Simulation summary

When Lu₃Ni₆Si₂ (space group Im3̄m) is calculated with r2SCAN, the size of the Ni NMR quadrupolar coupling C_Q is 8.17 MHz, the highest NQR transition frequency for Ni is 4.23 MHz, the principal EFG component V_zz at the Si site is 0.51 ×10²¹ V/m² and the asymmetry parameter of the electric field gradient at Si is 0.00. When Ga₅Al₇ (space group C2/m) is calculated with r2SCAN, the spectral width of the hyperbolic regime is 0.00 eV and the average interband ε₂ between 800 and 2500 nm is 119. When Li₃YSc₂Se₆ (space group C2/m) is calculated with HSE06, the calculated smallest direct gap is 2.76 eV, the calculated electronic band gap E_g with SOC included is 2.02 eV and the calculated E_g^dir (with SOC) is 2.73 eV. We ran r2SCAN+U on FeCrO₃ (space group R3̄) and found that its E_VBM − E_VBM(opposite spin) is 0.82 eV and its onset of opposite-spin states above the bottom of the conduction band is 2.01 eV. We ran r2SCAN on Hf5GaSb3 (space group P63/mcm) and found that its ε_1 at 633 nm is -1.6 and its ε″(633 nm) is 22. We ran r2SCAN on Mg₂Rh₄Zn₂B (space group I4/mmm) and found that its density of states at the Fermi level is 0.28 per eV per atom. When Mg14CuAl (space group P-6m2) is calculated with r2SCAN, the product of resistivity and electron mean free path along the least favourable axis is 15.5 ×10⁻¹⁶ Ω m². We ran r2SCAN+rVV10 on AlAsS₄ (space group P4̄2c) and found that its ΔE(VB1–VB2) is 0.44 eV. When Cu₄CrSe₄ (space group I4̄2m) is calculated with r2SCAN, the principal EFG component V_zz at the Cr site is -0.05 ×10²¹ V/m², the asymmetry parameter of the electric field gradient at Cr is 0.00, the size of the Cr NMR quadrupolar coupling C_Q is 0.172 MHz, the highest NQR transition frequency for Cr is 0.086 MHz, the principal EFG component V_zz at the Se site is 4.53 ×10²¹ V/m² and the asymmetry parameter of the electric field gradient at Se is 0.17. We ran r2SCAN on Zr₂Te (space group C2/m) and found that its ΔH_f is -0.65 eV per atom. We ran r2SCAN on Na₄ZrMo₄O₁₆ (space group I4₁/a) and found that its number of 4d electrons per zirconium atom in filled states is 1.6, its mean energy of the filled zirconium 4d states measured from the valence band edge is -3.29 eV, its number of 4d electrons per molybdenum atom in filled states is 3.4, its mean energy of the filled molybdenum 4d states measured from the valence band edge is -3.67 eV, its number of 2p electrons per oxygen atom in filled states is 4.8 and its mean energy of the filled oxygen 2p states measured from the valence band edge is -1.96 eV. When Cs₂RbPb₂Cl₇ (space group I4/mmm) is calculated with r2SCAN+rVV10 shifted to the HSE06 gap, the index of refraction at 589 nm for light polarized perpendicular to the c-axis is 1.92 and the refractive index at 589 nm for light polarized along c is 1.88. When CsNpCl₆ (space group R3̄m) is calculated with r2SCAN+rVV10 shifted to the HSE06 gap, the long-wavelength limit of the optical refractive index n_∞ is 1.80, the ε_inf is 3.23, the refractive index n (λ = 589 nm) is 1.86, the Δn(λ → ∞) is 0.012, the Δn at 589 nm is 0.021 and the Abbe number (ν_d) is 15. When AuCrTe₂ (space group R3̄m) is calculated with r2SCAN+rVV10 shifted to the HSE06 gap, the long-wavelength limit of the optical refractive index n_∞ is 3.24, the ε_inf is 10.5, the refractive index n (λ = 589 nm) is 3.80, the Δn(λ → ∞) is 0.308, the Δn at 589 nm is 0.921 and the optical absorption edge at 1 μm⁻¹ (direct transitions only) is 1.61 eV. When D019 Zr₃Al is calculated with r2SCAN, the shortest Zr–Zr distance is 3.00 Å and the shortest Zr–Al distance is 3.07 Å. We ran r2SCAN on YMgGa₄ (space group P6̄m2) and found that its principal EFG component V_zz at the Y site is -2.32 ×10²¹ V/m², its asymmetry parameter of the electric field gradient at Y is 0.00, its principal EFG component V_zz at the Mg site is -0.57 ×10²¹ V/m², its asymmetry parameter of the electric field gradient at Mg is 0.00, its size of the Mg NMR quadrupolar coupling C_Q is 2.73 MHz and its highest NQR transition frequency for Mg is 0.818 MHz.